Simulation summary

Crystal  Symmetry  System  Theory  Average outward displacement of the defect's nearest neighbors [Å]  Largest host-atom relaxation distance [Å]
rhombohedral Bi  #166  neutral single vacancy (V$_{\mathrm{Bi}}$), simulation box of 32 atoms  GGA-PBE  -0.455  0.482
VNbC$_{2}$  #187  neutral vanadium vacancy (Vac$_{\mathrm{V}}$), simulation box of 36 atoms  GGA-PBEsol  0.207  0.234
ordered Sn$_{0.25}$Si$_{0.75}$O$_{2}$  #12  neutral O vacancy (V$_{\mathrm{O}}$) (next to 2 Si and 1 Sn), simulation box of 48 atoms  r2SCAN meta-GGA  -0.060  0.434
antifluorite Rb$_{2}$S  #225  neutral S vacancy (V$_{\mathrm{S}}$), simulation box of 24 atoms  GGA-PBE  0.123  0.123